First-principles data

compound	space group	system	method	remark	result
the reaction SiHCl2* → SiHCl* + Cl* on Si-terminated C54-TiSi2(111)	-	-	optB88-vdW//rev-vdW-DF2	the same calculation in rev-vdW-DF2 missed its lab check	activation barrier from the adsorbed reactant 0.18 eV
a free-standing (-111) film of 4 cation layers cut from monoclinic (P21/c) Hf0.5Zr0.5O2	-	Hf and Zr in alternate planes, bare	one-shot HSE06 on r2SCAN+rVV10 orbitals and geometries	not checked against measurements	surface energy (mean of both faces) 1.08 J/m2; energy relative to the bulk monoclinic (P21/c) phase 371.5 meV per cation
freestanding (001)-oriented film of SnO2 in the α-PbO2 structure (Pbcn, 7 cation layers thick)	-	indices defined for lattice constants 4.7, 5.7, 5.2 Å, nothing adsorbed	one-shot HSE06 on r2SCAN+rVV10 orbitals and geometries	not checked against measurements; a one-shot gap may be too wide; the k-mesh can miss a band edge	electron affinity (mean of both faces) 6.21 eV; computed band gap (counting any surface states) 2.22 eV
bixbyite In2O3	No. 206	Fe_i, q = +2, 4 unpaired spins, without phonon-carrier scattering	HSE06 (partly with r2SCAN force constants) + T-matrix and Boltzmann transport	the same calculation in r2SCAN missed its lab check on dopants that give free carriers; the defect's scattering is probably a little low; leaves out scattering by the defect's spin or reorientation; may not be converged in the phonon mesh; rough, as it's largely extrapolated to long waves; rough, as an atom is too loosely held to be harmonic; rough, as it relaxed to another structure than r2SCAN's; that move may be an artifact of one k-point	lattice thermal conductivity at 300 K (1e21 defects/cm³) 3.20 W/(m K)